## lanthanum-doped ZrO₂ in the polar Pca2_1 phase, La on 6.25% of cation sites with compensating V_O on 1.56% of O sites, (001)-oriented film, ε = 0% (biaxial), one Zr₃₀La₂O₆₃ special quasirandom structure, monodomain, x1 along the long cell axis, x3 along P referenced to fluorite
r²SCAN results
remark: not checked against measurements
d33,f (clamped film, out-of-plane): -4.28 pm/V

## elementary step *SiOC(CH₃)(CHC(CH₃)(O)) → *acac + *Si over Ru(0001), acac: acetylacetonate
rev-vdW-DF2 results
remark: this method missed its lab check
activation barrier relative to the adsorbed reactant: 0.45 eV

## H₂S on amorphous SiO₂ with 2.1 trimethylsiloxy (OSiMe3) and 2.1 OH groups per nm², non-dissociative adsorption, θ = 0.69 nm⁻²
r2SCAN+rVV10 results
remark: one small patch, and a learned potential made the glass; the surface is metastable, as it has a lower form
slab deformation energy: 0.02 eV
adsorbate contribution to the deformation energy: 0.00 eV
interaction energy of the deformed adsorbate and surface: -0.36 eV
Ec^nl contribution to E_ads: -0.15 eV
ΔE_ZPE on adsorption: 0.04 eV
maximum adsorbate vibrational wavenumber (harmonic approximation): 2700 cm-1

## OH-terminated α-Al₂O₃(0001) with 15.3 bridging OH nm⁻², band of the O-H stretch of hydrogen-bonded OH bonded to two Al and Hf (the lower in wavenumber of 2 such; one mode per cell) at the reacting site after the step O-HfCl3* + H2O → O-HfCl2(OH)* + HCl (earlier: HfCl4 binds at O-H and loses Cl as HCl), lateral cell size 1.4 nm²
PBEsol results
remark: such values missed their lab check in r2SCAN+rVV10; the product may have lower forms
harmonic frequency: 3164 cm-1

## amorphous InGaZnO4 of low density (5.24 g/cm³), In atom (bonded to 5 O; 3.76 Å from the defect) at an O vacancy holding one H (charge -1; as H on metal; the missing O was bonded to 1 Ga and 2 Zn; nearest metals Zn at 1.6 Å, Ga at 1.7 Å, Zn at 2.1 Å, Zn at 2.8 Å and Zn at 3.7 Å)
r²SCAN results
remark: such values missed their lab check, which had only other elements; a learned potential made the glass; it may ionize in a larger cell; metals trap two of the electrons, and in HSE06 such forms are almost never as stable as charge +1
¹¹⁵In quadrupole coupling C_Q (eQV_zz/h): -199 MHz
ηQ: 0.41

## elementary step CH₃CH* + * → CH₃C* + H* on tetragonal MoSi₂(112) with Si termination
r2SCAN+rVV10//rev-vdW-DF2 results
remark: the same calculation in rev-vdW-DF2 missed its lab check
activation barrier relative to the adsorbed reactant: 0.86 eV

## WSi₂–C–WSi₂ sandwich with C11b-structure (110) leads and 7.1 interlayer atoms per nm², stack given from the bottom upwards, close-packed rows aligned
r²SCAN results
remark: an idealized interface; a lower structure may exist
areal Bader charge density of the C: -8.0 e/nm²

## aluminum (Fm-3m, No. 225), cleavage through a sheet of interstitial He in the (111) plane, He coverage 3.63 atoms nm⁻² or 1 per 4 primitive 1×1 cells, no net cell charge, cleavage through a 2.30 Å interlayer gap
PBEsol on rescaled r2SCAN geometries results
remark: not checked against measurements; the guests by themselves already part the crystal
change in relaxed ideal work of fracture per He atom (energy at the new surface minus that in the bulk, negative if embrittling): -3.42 eV
change in relaxed work of separation ΔW_sep/W_sep,0 relative to the pure crystal: -100.2 %
relaxed cleavage energy (sum over both faces): -0.005 J/m²

## the reaction Mo(PhEt)2* → Mo(cyclo[C(CHCH3)CHCHCHCHCH])(PhEt)* + H* on Mo(110) precovered with 1.1 PhEt per nm², 1.75 nm² cell, PhEt: ethylbenzene
harmonic transition-state theory on optB88-vdW//rev-vdW-DF2 results
remark: the same calculation in rev-vdW-DF2 missed its lab check on clean surfaces' barriers; may be too fast, as any rise to the separated fragments isn't counted
log₁₀ of the forward rate constant kf (s⁻¹) at 200 °C: 11.1
log₁₀ of the forward rate constant kf (s⁻¹) at 300 °C: 11.4
log₁₀ of the forward rate constant kf (s⁻¹) at 400 °C: 11.7

## GeH₄ on a Si(100)-(2×1) slab whose dimer atoms each carry one F, non-dissociative adsorption, θ = 0.85 nm⁻²
r2SCAN+rVV10 results
shortest non-bonded adsorbate Ge to surface F distance: 3.11 angstrom
largest Δd(Ge-H) on adsorption: 0.018 angstrom

## CH₂NCH(a) → CHNCH(a) + H(a) on the Si-terminated (111) face of CoSi₂
RPBE//rev-vdW-DF2 results
remark: not checked against measurements
reaction energy relative to isolated adsorbed species, without coadsorbate interactions: 0.03 eV

## amorphous In-Ga-Zn oxide (In:Ga:Zn = 5:1:3)
HSE06 results
remark: a learned potential made the glass
In character of the lowest unoccupied state: 32 %
Ga character of the lowest unoccupied state: 4 %
Zn character of the lowest unoccupied state: 13 %
O character of the lowest unoccupied state: 51 %

## body-centered cubic tantalum, monocrystalline, zero surface specularity, mean over crystallographic orientations
r2SCAN + a Boltzmann size-effect model results
film resistivity ρ at t = 5 nm, T = 295 K: 18.1 μΩ-cm
film resistivity ρ at t = 10 nm, T = 295 K: 15.9 μΩ-cm
film resistivity ρ at t = 20 nm, T = 295 K: 14.9 μΩ-cm
film resistivity ρ at t = 50 nm, T = 295 K: 14.3 μΩ-cm

## bare (111) surface of Cu₂O, ordered monolayer of the carboxylic acid C9H18O2 (R-COOH → RCOO* + H*, R = octyl, H* on a surface anion)
rev-vdW-DF2 results
remark: this kind of calculation missed its lab check; a non-stoichiometric surface may be more stable; at one density or more, not every molecule is bonded to the surface; at one density or more, protons moved, so the layer isn't quite the equation's product; at one density or more, includes a rearrangement of the surface
optimal packing density in terms of energy per molecule, comparing 3.23 and 4.84: 3.23 molecules/nm²

## Ag_3 cluster on the clean m-HfO₂(-111) surface, most stable structure located, not reacted with the substrate
PBEsol results
remark: the same calculation in r2SCAN+rVV10 missed its lab check
per-atom dissociation energy of the supported cluster into isolated adatoms: 0.92 eV
adatom detachment energy (one atom, final state an isolated adatom): 0.86 eV
formation energy per metal atom (reference: bulk metal): 1.40 eV
average binding energy per atom of the supported cluster, free-atom reference (positive = bound): 1.68 eV

## gaseous ReMe, name: methylrhenium
r2SCAN-D4//ωB97X-D3(BJ) results
remark: not checked against measurements
ionization energy (adiabatic): 6.82 eV
vertical electron affinity: 0.47 eV
adiabatic electron affinity: 0.55 eV
VDE of the anion: 0.74 eV

## amorphous Ga-Zn oxide (Ga:Zn = 1:2), H atom (neighbours Ga at 1.55 Å (which has 3 O); nearest O at 2.74 and 2.85 Å) at an O vacancy holding one H (charge 0; as H on metal; the missing O was bonded to 2 Ga and 2 Zn; nearest metals Ga at 1.8 Å, Zn at 2.6 Å, Zn at 2.8 Å, Zn at 3.3 Å and Ga at 3.4 Å)
LAK on r2SCAN geometries results
remark: not checked against measurements; a learned potential made the glass; this form is never the stable one in HSE06
isotropic hyperfine coupling a_iso(¹H): 6.5 MHz
smallest-magnitude eigenvalue of the ¹H hyperfine matrix: 4.7 MHz
second-strongest principal hyperfine coupling to the hydrogen-1 nucleus: 5.3 MHz
principal ¹H hyperfine coupling constant of greatest magnitude: 9.5 MHz

## unsupported 6-cation-layer ZrO₂ (001) slab cleaved from the antipolar Pbca phase, 10.1 × 5.3 × 5.1 Å cell setting, bare surfaces, lateral lattice parameters relaxed, areas from the unrelaxed slab
r2SCAN+rVV10 results
remark: not checked against measurements
surface energy γ (mean of both faces): 2.02 J/m²
excess energy over the monoclinic bulk crystal (space group P21/c): 577.6 meV per cation
energy of the uncleaved crystal above the bulk monoclinic phase (space group P21/c): 21.0 meV per cation
absolute electrostatic potential energy difference between the vacuum regions on either side of the slab: 0.00 eV

## [Fe(CN)₅(H₂O)]²⁻(aq), octahedral, doublet, ligand bound by 5 C; ligand, in any protonation state: cyanide
ωB97M-V/SMD//B3LYP-D4 with no outer waters results
E_HOMO: -9.977 eV
lowest unoccupied molecular orbital (LUMO) energy (state may be diffuse): -0.662 eV
solvation free energy (continuum model): -699.1 kJ/mol
electric dipole moment with respect to the center of mass: 11.11 D

## short-circuited metal-ferroelectric-metal capacitor of P4mm PbTiO₃(001) with RuO₂-terminated SrRuO₃(001) as the metal, film: 17 cation layers, termination: PbO, biaxial strain: -2%, electrodes: SrRuO₃ (cubic perovskite) strained to the film, model: abrupt single-domain, layer order: interface to interface in the direction of P
r2SCAN+rVV10 results
remark: not checked against measurements
out-of-plane component of the cation–anion relative polar displacement for cation layer 13: 0.49 angstrom
out-of-plane component of the cation–anion relative polar displacement for cation layer 14: 0.38 angstrom
out-of-plane component of the cation–anion relative polar displacement for cation layer 15: 0.47 angstrom
out-of-plane component of the cation–anion relative polar displacement for cation layer 16: 0.37 angstrom
out-of-plane component of the cation–anion relative polar displacement for cation layer 17: 0.42 angstrom

## P(OMe)3 adsorbed on bare Cu(111), non-dissociative adsorption, θ = 1.14 nm⁻²
r2SCAN+rVV10 results
remark: this method missed its lab check
adsorption energy (negative if bound): -1.75 eV

## beta-silicon nitride, defect pair of C incorporated on the Si sublattice and Mg incorporated on the Si sublattice, charge -2, C1 symmetry, local vibrational mode: the 2nd highest of 3 found about its light atoms
HSE06 at r2SCAN's lattice results
remark: further local modes may be missing
harmonic vibrational frequency: 1219 cm-1

## Ir (Fm-3m), in tension along [221], other stresses relaxed
PBEsol results
remark: not checked against measurements; in r2SCAN an instability sets in before the peak
engineering strain corresponding to the ideal tensile strength: 10.6 %

## adsorbed Cl adatom on a free-standing single puckered layer of SnS
r2SCAN+rVV10 + SOC results
remark: one charge is never the lowest in HSE06 (negative U); such values missed their lab check
(1+/0) thermodynamic transition level above the valence band edge: 0.57 eV
(1+/0) thermodynamic transition level below the conduction band edge: 1.22 eV
(+1/0) charge transition level relative to the vacuum level: -4.40 eV
(0/1-) thermodynamic transition level above the valence band edge: 0.64 eV
(0/1-) thermodynamic transition level below the conduction band edge: 1.14 eV
(0/-1) charge transition level relative to the vacuum level: -4.32 eV

## Cd-doped Pbcn Hf₀.₅Zr₀.₅O₂ (3.12 cat.% Cd) with compensating O vacancies on 1.56% of O sites, zero external stress, random alloy modelled by one Zr₁₆Hf₁₅CdO₆₃ SQS
HSE06 on r2SCAN+rVV10 geometries results
remark: not checked against measurements
energy relative to the polar o-phase (Pca2_1): 45.3 meV per formula unit

## freestanding 1T-SnS₂ monolayer with one Ni adatom
r2SCAN+rVV10 results
remark: such values missed their lab check
(2+/1+) thermodynamic transition level above the valence band edge: -0.48 eV
(2+/1+) thermodynamic transition level below the conduction band edge: 2.43 eV
(+2/+1) charge transition level relative to the vacuum level: -7.59 eV
(1+/0) thermodynamic transition level above the valence band edge: 0.88 eV
(1+/0) thermodynamic transition level below the conduction band edge: 1.08 eV
(+1/0) charge transition level relative to the vacuum level: -6.24 eV

## bare TiN(100) versus amorphous SiO2 with 4.1 OH per nm², initial uptake of bis(tert-butylimido)bis(dimethylamido)molybdenum after the inhibitor pyridine (100 Pa; a full layer wherever it stays), precursor at 10 Pa
transition-state theory on r2SCAN+rVV10 (no better than guessing on published processes) results
remark: this method missed its lab check on sticking probabilities; first steps on ideal surfaces, not a film's selectivity; one patch of a glass that a learned potential made; the slab has a lower form; this approach missed its lab check on selectivity; uptake on SiO2 may be too high; uptake on TiN(100) may be too low
log₁₀(r(TiN(100))/r(SiO₂)), T = 150 °C: -51.0
log₁₀(r(TiN(100))/r(SiO₂)), T = 250 °C: -43.4
log₁₀(r(TiN(100))/r(SiO₂)), T = 350 °C: -38.2

## dissociative attachment of a free electron to TaOCl₂ (gas phase, products TaOCl⁻ and Cl)
r2SCAN-D4//ωB97X-D3(BJ) results
remark: not checked against measurements
thermochemical threshold at 0 K: 3.58 eV

## monoclinic (P21/c) HfO2 with La on 3.12% of the cation sites and F on 1.56% of the anion sites, stress-free, one quasi-random Hf31LaO63F cell
HSE06 results
mean strain-clamped static permittivity, electronic plus ionic: 17.3
lowest principal low-frequency permittivity at constant strain, electronic plus ionic: 14.6
intermediate principal clamped static permittivity ε^S: 17.8
largest eigenvalue of the static dielectric tensor at fixed strain: 19.4

## manganese impurity at the Σ5 (210)[001] symmetric tilt boundary in fcc rhodium, replacing Rh, 1.24 solute atoms per nm²
LDA + Landauer transport results
remark: the same calculation in r2SCAN missed its lab check on pure metals' clean boundaries; what a magnetic solute adds depends strongly on the functional; may not be converged
spin-up channel area-specific resistance: 0.685 fΩ m²
specific resistance for spin-down electrons: 0.728 fΩ m²

## a free-standing (111) film of 5 cation layers cut from monoclinic (P21/c) Hf0.5Zr0.5O2, Hf and Zr in alternate planes, with 1 H2O taken up on each face per 49 Å² cell
r2SCAN on r2SCAN+rVV10 geometries results
remark: not checked against measurements
total energy referenced to the bulk monoclinic (P21/c) crystal and isolated H₂O molecules at T = 0 K: 264.4 meV per cation